Calculated properties

[AFQMC on the volume (against r2SCAN+rVV10)] Li2C2O4·8H2O (P-1): volume correction ΔV/V from AFQMC = 4.5 %
[AFQMC on the volume (against r2SCAN)] distrontium germanide (Fm3̄m): volume correction ΔV/V from AFQMC = -1.6 %